First-principles data

Within LAK on r2SCAN geometries, an O atom (bonded to 1 In and 2 Ga; 2.85 Å from the defect) at an O vacancy (charge 0; the missing O was bonded to 3 In and 1 Ga; nearest metals Ga at 1.6 Å, In at 2.1 Å, In at 2.6 Å, In at 2.6 Å and Ga at 3.6 Å) in amorphous indium gallium oxide with an atomic In:Ga ratio of 1:1 (remark: such values missed their lab check; a learned potential made the glass) is found to have a C_Q(¹⁷O) of 5.72 MHz.
Within r²SCAN, an O atom (bonded to 4 In; 2.98 Å from the defect) at an O vacancy holding one H (charge +1; as H on metal; the missing O was bonded to 2 In and 2 Ga; nearest metals Ga at 1.9 Å, In at 2.1 Å, In at 2.3 Å, Ga at 2.5 Å and Ga at 3.7 Å) in amorphous In-Ga oxide (In:Ga = 1:2) (remark: such values missed their lab check; a learned potential made the glass; the structure isn't a minimum in HSE06) is found to have a C_Q(¹⁷O) of -2.98 MHz and an EFG asymmetry parameter η of 0.49.
An O atom (bonded to 2 In, 1 Ga and 1 Zn; 2.69 Å from the defect) at an O vacancy holding one H (charge +1; as H on metal; the missing O was bonded to 3 In and 1 Ga; nearest metals In at 2.3 Å, In at 2.4 Å, Ga at 2.4 Å, In at 2.5 Å and Ga at 2.8 Å) in amorphous In-Ga-Zn oxide (In:Ga:Zn = 2:3:1) was studied in r²SCAN (remark: such values missed their lab check; a learned potential made the glass), where its C_Q(¹⁷O) equals 3.55 MHz and its EFG asymmetry parameter η equals 0.72.
An O atom (bonded to 4 Zn at 1.94 to 2.01 Å) in amorphous indium zinc oxide with an atomic In:Zn ratio of 1:2 (quenched structure 5, no defects) was studied in r2SCAN with semicore states (remark: such values missed their lab check; a learned potential made the glass), where its C_Q(¹⁷O) equals 2.08 MHz.
An O atom (bonded to 3 Ga; to 4 Ga without the defect; 3.94 Å from the defect) at an O vacancy (charge +2; the missing O was bonded to 2 Ga and 1 Zn; nearest metals Ga at 1.9 Å, Ga at 2.2 Å, Zn at 2.5 Å, Ga at 3.4 Å and Ga at 3.5 Å) in amorphous gallium zinc oxide with an atomic Ga:Zn ratio of 2:1 was studied in HSE06 on r2SCAN geometries (remark: such values missed their lab check; a learned potential made the glass), where its C_Q(¹⁷O) equals 4.18 MHz.
An O atom (bonded to 3 Zn at 1.86 to 1.87 Å) in amorphous gallium zinc oxide with an atomic Ga:Zn ratio of 1:2 (quenched structure 3, no defects) was studied in r2SCAN with semicore states (remark: such values missed their lab check; a learned potential made the glass), where its C_Q(¹⁷O) equals 3.95 MHz.
An O atom (bonded to 3 Ga at 1.86 to 1.87 Å) in amorphous gallium zinc oxide with an atomic Ga:Zn ratio of 5:1 (quenched structure 8, no defects) was studied in r2SCAN with semicore states (remark: such values missed their lab check; a learned potential made the glass), where its C_Q(¹⁷O) equals 5.20 MHz.
Within HSE06 on r2SCAN geometries, an O atom (bonded to 3 Ga; 3.34 Å from the defect) at interstitial H (charge +1; as a hydroxyl; nearest metals Ga at 2.3 Å, Ga at 2.4 Å, Ga at 2.7 Å, Ga at 2.7 Å and Ga at 3.0 Å) in amorphous Ga₂O₃ (remark: such values missed their lab check; a learned potential made the glass) is found to have a C_Q(¹⁷O) of 5.80 MHz.
Within r²SCAN, an O atom (bonded to 2 Ga and 1 Zn; 2.20 Å from the defect) at an O vacancy (charge +2; the missing O was bonded to 1 In, 1 Ga and 2 Zn; nearest metals Ga at 1.9 Å, Zn at 2.3 Å, Zn at 2.3 Å, In at 2.8 Å and Zn at 3.4 Å) in In-Ga-Zn oxide (amorphous, 1:3:2 metal atomic ratio) (remark: such values missed their lab check; a learned potential made the glass) is found to have a C_Q(¹⁷O) of 5.26 MHz and an EFG asymmetry parameter η of 0.63.
An O atom (bonded to 3 Ga at 1.86 to 1.88 Å) in amorphous In-Ga-Zn oxide (In:Ga:Zn = 1:4:1) (defect-free, quenched sample 6) was studied in r2SCAN with semicore states (remark: such values missed their lab check; a learned potential made the glass), where its C_Q(¹⁷O) equals 6.47 MHz.
Within r²SCAN, an O atom (bonded to 4 Zn; 3.86 Å from the defect) at an O vacancy holding one H (charge -1; as H on metal; the missing O was bonded to 1 In and 3 Zn; nearest metals Zn at 1.3 Å, In at 2.0 Å, Zn at 2.1 Å, Zn at 2.3 Å and Zn at 3.1 Å) in amorphous indium zinc oxide with an atomic In:Zn ratio of 1:3 (remark: such values missed their lab check; a learned potential made the glass; it may ionize in a larger cell; metals trap two of the electrons, and in HSE06 such forms are almost never as stable as charge +1) is found to have a C_Q(¹⁷O) of 2.22 MHz and an EFG asymmetry parameter η of 0.14.
Within HSE06 on r2SCAN geometries, an O atom (bonded to 2 Ga and 1 Zn; 3.14 Å from the defect) at an O vacancy holding one H (charge -1; as H on metal; the missing O was bonded to 2 Ga and 1 Zn; nearest metals Ga at 1.2 Å, Ga at 1.8 Å, Zn at 2.1 Å, Ga at 3.4 Å and Ga at 3.7 Å) in amorphous gallium zinc oxide with an atomic Ga:Zn ratio of 1:1 (remark: such values missed their lab check; a learned potential made the glass; metals trap two of the electrons) is found to have a C_Q(¹⁷O) of 6.33 MHz.
An O atom (bonded to 1 In, 1 Ga and 2 Zn at 1.94 to 2.20 Å) in In-Ga-Zn oxide (amorphous, 1:3:6 metal atomic ratio) (quenched structure 8, no defects) was studied in r2SCAN with semicore states (remark: such values missed their lab check; a learned potential made the glass), where its C_Q(¹⁷O) equals 1.98 MHz.
Within LAK on r2SCAN geometries, an O atom (bonded to 3 Ga at 1.89 to 1.94 Å) in amorphous indium gallium oxide with an atomic In:Ga ratio of 1:5 (quenched structure 4, no defects) (remark: such values missed their lab check; a learned potential made the glass) is found to have a C_Q(¹⁷O) of 4.62 MHz.
Within r²SCAN, an O atom (bonded to 4 In; 3.09 Å from the defect) (the higher in coupling of 2 such) at an O vacancy holding two H (charge +2; as one H on metal and a hydroxyl; the missing O was bonded to 2 In and 1 Ga; nearest metals Ga at 1.8 Å, In at 2.0 Å, In at 2.3 Å, In at 3.2 Å and In at 3.5 Å) in amorphous In-Ga-Zn oxide (In:Ga:Zn = 10:1:1) (remark: such values missed their lab check; a learned potential made the glass) is found to have a C_Q(¹⁷O) of 1.98 MHz and an EFG asymmetry parameter η of 0.27.
Within r2SCAN with semicore states, an O atom (bonded to 3 In and 1 Zn at 1.95 to 2.53 Å) in amorphous indium zinc oxide with an atomic In:Zn ratio of 1:1 (quenched structure 7, no defects) (remark: such values missed their lab check; a learned potential made the glass) is found to have a C_Q(¹⁷O) of -2.19 MHz.
An O atom (bonded to 1 In and 3 Zn; 3.89 Å from the defect) at interstitial H (charge -1; as a hydroxyl; nearest metals Zn at 2.5 Å, Zn at 2.6 Å, Zn at 2.6 Å, Zn at 2.7 Å and In at 2.7 Å) in amorphous In-Zn oxide (In:Zn = 1:5) was studied in r²SCAN (remark: such values missed their lab check; a learned potential made the glass; it may ionize in a larger cell; metals trap two of the electrons, and in HSE06 such forms are almost never as stable as charge +1; includes a lasting rearrangement of the glass), where its C_Q(¹⁷O) equals -2.65 MHz and its EFG asymmetry parameter η equals 0.03.
Within LAK on r2SCAN geometries, an O atom (bonded to 1 In, 1 Ga and 1 Zn; 2.98 Å from the defect) at interstitial H (charge +1; as a hydroxyl; nearest metals Zn at 2.6 Å, In at 2.6 Å, In at 2.7 Å, Zn at 2.9 Å and Ga at 3.2 Å) in a-InGaZnO₄ (cooling rate 270 K/ps) (remark: such values missed their lab check; a learned potential made the glass; includes a lasting rearrangement of the glass) is found to have a C_Q(¹⁷O) of 3.13 MHz.
Within LAK on r2SCAN geometries, an O atom (bonded to 2 Ga and 1 Zn; 2.86 Å from the defect) at interstitial H (charge -1; as H on metal; nearest metals Zn at 1.7 Å, Zn at 1.8 Å, Ga at 3.1 Å, Zn at 3.1 Å and Ga at 3.2 Å) in amorphous In-Ga-Zn oxide (In:Ga:Zn = 3:2:1) (remark: such values missed their lab check; a learned potential made the glass; usually not the lowest form at this charge) is found to have a C_Q(¹⁷O) of 4.75 MHz.
An O atom (bonded to 2 Ga and 1 Zn at 1.78 to 1.89 Å) in In-Ga-Zn oxide (amorphous, 1:2:1 metal atomic ratio) (quenched structure 7, no defects) was studied in r2SCAN with semicore states (remark: such values missed their lab check; a learned potential made the glass), where its C_Q(¹⁷O) equals 4.76 MHz.
An O atom (bonded to 3 In at 2.07 Å) in amorphous indium gallium oxide with an atomic In:Ga ratio of 2:1 (quenched structure 6, no defects) was studied in r2SCAN with semicore states (remark: such values missed their lab check; a learned potential made the glass), where its C_Q(¹⁷O) equals 5.83 MHz.
An O atom (bonded to 4 Zn; 2.92 Å from the defect) at an O vacancy with one H 2.3 Å away (charge -1; as H on metal; the missing O was bonded to 2 Ga and 1 Zn; the metals nearest to the vacant site are Ga at 1.6 Å, Ga at 1.8 Å, Zn at 2.5 Å, Zn at 2.9 Å and Zn at 3.3 Å) in amorphous gallium zinc oxide with an atomic Ga:Zn ratio of 1:5 was studied in LAK on r2SCAN geometries (remark: such values missed their lab check; a learned potential made the glass; metals trap two of the electrons, and in HSE06 such forms are almost never as stable as charge +1), where its C_Q(¹⁷O) equals 2.60 MHz.
Within LAK on r2SCAN geometries, an O atom (bonded to 3 In at 2.04 to 2.09 Å) in amorphous indium zinc oxide with an atomic In:Zn ratio of 5:1 (quenched structure 5, no defects) (remark: such values missed their lab check; a learned potential made the glass) is found to have a C_Q(¹⁷O) of 4.80 MHz.
An O atom (bonded to 4 In; 3.65 Å from the defect) at interstitial H (charge -1; as a hydroxyl; nearest metals Zn at 2.5 Å, In at 2.5 Å, In at 2.7 Å, In at 2.8 Å and In at 3.0 Å) in In-Ga-Zn oxide (amorphous, 4:1:1 metal atomic ratio) was studied in HSE06 on r2SCAN geometries (remark: such values missed their lab check; a learned potential made the glass; metals trap two of the electrons, and in HSE06 such forms are almost never as stable as charge +1; includes a lasting rearrangement of the glass; the sign means little, as η is near 1), where its C_Q(¹⁷O) equals 1.11 MHz.
An O atom (bonded to 3 In and 1 Zn at 2.04 to 2.30 Å) in amorphous indium zinc oxide with an atomic In:Zn ratio of 2:1 (quenched structure 4, no defects) was studied in r2SCAN with semicore states (remark: such values missed their lab check; a learned potential made the glass), where its C_Q(¹⁷O) equals 3.08 MHz.
Within HSE06 on r2SCAN geometries, an O atom (bonded to 4 In; 3.36 Å from the defect) at an O vacancy (charge 0; the missing O was bonded to 3 In and 1 Ga; nearest metals Ga at 1.6 Å, In at 2.0 Å, In at 2.3 Å, In at 2.7 Å and Ga at 3.4 Å) in amorphous In-Ga oxide (In:Ga = 3:1) (remark: such values missed their lab check; a learned potential made the glass; it may ionize in a larger cell) is found to have a C_Q(¹⁷O) of -2.48 MHz.
Within r²SCAN, an O atom (bonded to 3 In; to 3 In and 1 Zn without the defect; 3.95 Å from the defect) at an O vacancy (charge +2; the missing O was bonded to 3 In; nearest metals In at 2.3 Å, In at 2.4 Å, In at 2.5 Å, Zn at 3.2 Å and In at 3.4 Å) in In-Ga-Zn oxide (amorphous, 2:1:2 metal atomic ratio) (remark: such values missed their lab check; a learned potential made the glass; includes a lasting rearrangement of the glass) is found to have a C_Q(¹⁷O) of 3.34 MHz and an EFG asymmetry parameter η of 0.35.
Within LAK on r2SCAN geometries, an O atom (bonded to 4 In; 3.86 Å from the defect) at an O vacancy (charge +2; the missing O was bonded to 4 In; nearest metals In at 2.2 Å, In at 2.6 Å, In at 2.7 Å, In at 2.8 Å and In at 3.6 Å) in amorphous In₂O₃ (remark: such values missed their lab check; a learned potential made the glass; includes a lasting rearrangement of the glass) is found to have a C_Q(¹⁷O) of -1.86 MHz.
Within LAK on r2SCAN geometries, an O atom (bonded to 2 In and 1 Zn; 3.75 Å from the defect) at an O vacancy holding one H (charge -1; as H on metal; the missing O was bonded to 2 In and 2 Zn; nearest metals Zn at 1.7 Å, In at 1.8 Å, Zn at 2.0 Å, In at 2.4 Å and In at 3.5 Å) in In-Ga-Zn oxide (amorphous, 2:1:3 metal atomic ratio) (remark: such values missed their lab check; a learned potential made the glass; it may ionize in a larger cell; metals trap two of the electrons, and in HSE06 such forms are almost never as stable as charge +1) is found to have a C_Q(¹⁷O) of -4.71 MHz.
An O atom (bonded to 1 In, 1 Ga and 2 Zn; 2.92 Å from the defect) at an O vacancy (charge 0; the missing O was bonded to 3 In and 1 Zn; nearest metals In at 1.8 Å, Zn at 2.1 Å, In at 2.3 Å, In at 2.3 Å and Ga at 3.3 Å) in In-Ga-Zn oxide (amorphous, 2:1:1 metal atomic ratio) was studied in LAK on r2SCAN geometries (remark: such values missed their lab check; a learned potential made the glass; the sign means little, as η is near 1), where its C_Q(¹⁷O) equals -2.51 MHz.